Calculated properties

HSE06@PBE run on β-Ge3N4 (P63/m), (0001) surface, 4.7 Å film finished: IP = 6.9 eV
LDA run on ordered Mg0.5Cd0.5CuO2 (Pm, monoclinic) finished: net magnetic moment μ = 0.1 μ_B/atom
GGA-PBEsol run on InSbSe3, sheet finished: lattice constant a = 3.989 Å, unit-cell parameter b = 6.902 Å, ⟨dNN⟩ = 2.753 Å, out-of-plane distance between the outermost atoms = 6.529 Å, mean bond length at the Se site for 3-fold coordination = 2.783 Å
MACE-MPA-0 (machine-learned potential) run on TiMoN (I41md) finished: compression modulus = 235 GPa